DFT results

## Y6C2AsS3 (C2/m)
r²SCAN results
elastic constant (C44): 92.0 GPa
elastic constant (C55): 67.2 GPa
elastic constant (C66): 61.9 GPa
elastic constant (C15): 12.1 GPa
elastic constant (C25): -5.2 GPa
elastic constant (C35): -2.1 GPa

## C5H4BrCl2CuN (C2/c)
r²SCAN+rVV10 results
elastic constant (C11): 22.1 GPa
elastic constant (C12): 10.6 GPa
elastic constant (C13): 8.8 GPa
elastic constant (C22): 15.3 GPa
elastic constant (C23): 13.3 GPa
elastic constant (C33): 24.5 GPa

## strontium gallium telluride SrGa2Te4 (Cccm)
r²SCAN+rVV10 results
elastic constant (C11): 70.5 GPa
elastic constant (C12): 15.9 GPa
elastic constant (C13): 14.1 GPa
elastic constant (C22): 50.8 GPa
elastic constant (C23): 12.3 GPa
elastic constant (C33): 51.4 GPa

## intermetallic CaMg11Zn (C2/m)
r²SCAN results
elastic constant (C44): 34.0 GPa
elastic constant (C55): 24.1 GPa
elastic constant (C66): 23.4 GPa
elastic constant (C15): 0.0 GPa
elastic constant (C25): -3.6 GPa
elastic constant (C35): 0.4 GPa

## ScAgP2O7 (C2)
r²SCAN results
elastic constant (C44): 69.3 GPa
elastic constant (C55): 75.4 GPa
elastic constant (C66): 29.5 GPa
elastic constant (C15): -18.9 GPa
elastic constant (C25): 28.4 GPa
elastic constant (C35): 16.0 GPa

## BiKP4O12 (P21/c)
r²SCAN results
elastic constant (C46): -15.4 GPa

## nickel cobalt oxide NiCoO3 (P-1)
r²SCAN+U results
elastic constant (C45): -0.3 GPa
elastic constant (C46): 2.7 GPa
elastic constant (C56): -3.7 GPa

## intermetallic La3Y2Sn3 (P63/mcm)
r²SCAN results
elastic constant (C11): 107 GPa
elastic constant (C12): 39.2 GPa
elastic constant (C13): 20.0 GPa
elastic constant (C33): 95.0 GPa
elastic constant (C44): 27.8 GPa